First-principles data

Compound & System & Method & Remark & Shortest bond length N-Ti [Å] & Longest bond length N-Ti [Å] & Bond length N-Ti (to the adsorbate) [Å] \\
\hline
TiN(111), with a full layer of NH in the places of the next N & surface N atom (bonded to 3 Ti, and to Ti of the adsorbate; 0.1 Å above the adsorbate-free surface's top heavy atom) beside the adsorbed product of the step N-TiCl3* + H → N-TiCl2* + HCl (earlier: TiCl4 binds at N-H and loses Cl as HCl), coverage 1.08 per nm² & r2SCAN+rVV10 & an idealized termination; the product may have lower forms & 2.03 & 2.10 & 1.83 \\